When interstitial Al in zinc-blende GaAs in F-43m (with the pure elements as reservoirs) is calculated with rev-vdW-DF2 with HSE06 band edges (remark: a lower state may be missing; the guest may have taken a host atom's site; not checked against measurements), the formation energy (EF = Eg/2) is 1.96 eV and the favored charge state for the Fermi level at the gap center is 1 e.
We ran transition-state theory on optB88-vdW//r2SCAN+rVV10 on the reaction O-H* + HfCp2Cl2 → O-Hf(C5H5)2Cl* + HCl (HfCp2Cl2 = dichlorobis(cyclopentadienyl)hafnium) at a full inhibitor layer of aniline (bound by aniline + OH* → C6H6N* + H2O; 4.2 per nm²), less one molecule per cell, on amorphous HfO2 film surface with an areal OH density of 6.7/nm² (10 Pa gas pressure, 1.19 nm² cell) (remark: not checked against measurements; from a constrained structure, not a true saddle; one patch of a glass that a learned potential made; with estimated vibrations) and found that its log10[k(250 °C)/s⁻¹] for the adsorbed precursor state reacting is -1.8.
When an antiparallel bilayer of ZrSe2 on GaSe sliding from AbbA BaC to AbbA CbA stacking (sites lettered from the bottom, anions in capitals, strained to a common lattice) is calculated with r2SCAN+rVV10 (remark: not checked against measurements), the cell parameter a is 3.769 Å, the biaxial lattice strain on GaSe is 0.49 %, the biaxial lattice strain on ZrSe2 is -0.59 %, the change in the electrostatic potential rise from the vacuum below to the vacuum above is -50.6 mV, the switchable out-of-plane polarization P_2D (half the absolute change in dipole per area) is 0.224 pC/m and the interlayer binding energy (in AbbA CbA stacking) is 16.58 meV/Å².
We ran DFT-HSE06 on an aluminum atom occupying a zinc lattice site neighboring the oxygen self-interstitial in IGZO in P2/m, No. 10 (Ga/Zn order: rows, net charge: 0, spin: 1/2, symmetry: ~C1) (remark: this charge is never the stable one) and found that its net spin magnetization summed over all Al sites is -0.01 electrons, its net spin magnetization summed over all Ga sites is 0.00 electrons, its net spin magnetization summed over all In sites is 0.00 electrons, its net spin magnetization summed over all O sites is 1.00 electrons and its net spin magnetization summed over all Zn sites is 0.01 electrons.
We ran DD-PBE0 on interstitial H in amorphous In-Ga-Zn oxide (In:Ga:Zn = 1:1:2) (Fermi level at the conduction band minimum, against ½H2) (remark: a learned potential made the glass; not checked against measurements) and found that its SD over samples of the formation energy at the ground-state site, q = +1 is 0.15 eV and its standard deviation σ over samples of the formation energy E_f(q = -1) at each sample's most stable site, with q = -1 limited to hydride geometries is 0.21 eV.
We ran rev-vdW-DF2 on the reaction CH3C* → CH2C* + H* on Al/Ir-terminated IrAl(110) (remark: this method missed its lab check) and found that its activation energy from the adsorbed reactant is 0.82 eV.
We ran r2SCAN + T-matrix and Boltzmann transport on a nitrogen atom occupying a phosphorus lattice site in zinc blende boron phosphide in F-43m, No. 216 (1e20 neutral defects per cm³ at 300 K, in the relaxation time approximation) (remark: this method missed its lab check) and found that its 50% accumulation frequency of the lattice thermal conductivity is 4.8 THz and its MFP below which phonons contribute 50% of the lattice thermal conductivity is 740 nm.
We ran PBEsol + a Boltzmann size-effect model on 9R lithium metal (Fuchs–Sondheimer p = 0, no grain-boundary scattering, averaged over orientations) and found that its film resistivity ρ at t = 5 nm, T = 295 K is 19.3 μΩ-cm, its film resistivity ρ at t = 10 nm, T = 295 K is 14.8 μΩ-cm, its film resistivity ρ at t = 20 nm, T = 295 K is 12.3 μΩ-cm and its film resistivity ρ at t = 50 nm, T = 295 K is 10.9 μΩ-cm.
When the reaction SiH3CH3(g) → SiH3* + CH3* (dissociative adsorption; SiH3 goes to the Si rest atom and CH3 to the Si adatom) at an adatom and the nearest rest atom (bare Si and bare Si) on clean Si(111)-2×2 with adatoms (1.54 nm² cell) is calculated with rev-vdW-DF2//r2SCAN+rVV10 (remark: not checked against measurements), the initial-state adsorption energy ΔE_ads (negative if energetically favourable) is -0.38 eV and the relative energy of the product (non-interacting reactants taken as zero) is -1.85 eV.
We ran harmonic transition-state theory on r2SCAN+rVV10//rev-vdW-DF2 on the formation of Ti(N(CH3)2)2Cl* and AlH3Cl* from Ti(N(CH3)2)2Cl2* and AlH3* on the Al termination of γ-TiAl(110) (remark: the same calculation in rev-vdW-DF2 missed its lab check on barriers; a bond is so stretched that an adsorbate may be little more than its pieces; the slab's lower magnetic state isn't used; further bonds break past the saddle) and found that its 300 °C reverse rate constant per site at unit coverages, log10(k/s⁻¹) is -0.8.
When one N2 molecule in a-BN (sp²) (in the ring of 9 B and 9 N atoms forming one cell's bottleneck, centred 2.13 Å from the nearest atom of the undisturbed network, closest approach 2.48 Å (N to N)) is calculated with rev-vdW-DF2 on r2SCAN+rVV10 geometries (remark: not checked against measurements; the glass is a bond-switching model; for the intact gas, which may also react with the glass), the energy barrier for permeation from the gas phase to the highest saddle point on the most favourable path through the glass is 1.20 eV and the migration barrier from the lowest-energy site to the highest saddle point on the most favorable path through the glass is 1.28 eV.
We ran DFT-HSE06 on an iridium atom occupying a silicon lattice site in beta-silicon nitride (total spin moment of 0 μB in the -3 charge state and 1 μB in the -4 charge state) (remark: an unsure charge correction; such values missed their lab check) and found that its photoluminescence linewidth at 0 K for recombination of a valence-band hole with the defect in charge state -4 is 0.49 eV.
We ran rev-vdW-DF2 on r2SCAN+rVV10 geometries on one Ir atom on free-standing pristine monolayer InSe (remark: not checked against measurements; a trap on the path costs more to leave) and found that its Eb for penetration through the sheet, from the landing site is 0.69 eV.
We ran r2SCAN+rVV10 on P21/c ZrO2 with 3.12% of the cations replaced by Be, charge-balanced by O vacancies at 1.56% site concentration (εxx = εyy = +2% referred to the polar phase's (111) plane, this phase's own lowest-energy orientation, one SQS realization, Zr31BeO63) and found that its mean atomic charge of Be from Bader analysis is 1.76 e, its mean atomic charge of Zr from Bader analysis is 2.68 e and its mean atomic charge of O from Bader analysis is -1.35 e.
When the [1-100]-oriented open step edge on the (0001) face of ruthenium in P63/mmc, No. 194 (unreconstructed, monatomic height) is calculated with LDA on rescaled PBEsol geometries (remark: not checked against measurements; not resolved from the numerical error), the step-step interaction coefficient A (energy per unit length A/w², terrace width w) is 198 meV Å.
When a surface O atom (bonded to 2 Al, and to Nb of the adsorbate; 0.3 Å above the adsorbate-free surface's top heavy atom) beside reacted NbCl5 (split into Cl4Nb (on Al and O) and Cl (on Al)) on clean α-Al2O3(0001) surface (coverage = 0.73/nm2) is calculated with HSE06 ΔSCF on r2SCAN+rVV10 geometries (remark: its lab check passed, but had no case like this; other products may be lower), the binding energy Eb of the oxygen 1s level with respect to the vacuum level of the surface without adsorbates (calibrated to one measured line) is 536.39 eV and the O 1s binding energy shift relative to the substrate peak is 1.15 eV.